First-principles data

Ti$_6$CoGa$_2$ [P$\bar{6}$2m], neutral point defect $\mathrm{V_{Ti}}$ (14-fold site), 27-site supercell, all Δμ = 0 relative to the elemental phases / DFT-HSE06 (remark: doubtful: it includes the strain energy of another functional's geometry) / formation energy 3.0 eV